Calculated properties

slab of Ge(110) whose top-layer atoms are each capped with one H, etch step (*Ge)Ge(OH)3 + H2O(g) + NH3(g) → *GeH + Ge(OH)4(g) + NH3(g) (H2O breaking the last Ge-Ge back bond, with NH3 as the proton's relay; once the site has reacted with 2 H2O), in-plane cell area of 1.36 nm² | r2SCAN+rVV10 (remark: not checked against measurements; may include the relief of strain in an etched pit) | reaction energy ΔEr (free reactants → free products): -0.74 eV | final-state energy relative to the separated reactants (products still adsorbed): -1.35 eV | E_des (both gaseous products together): 0.62 eV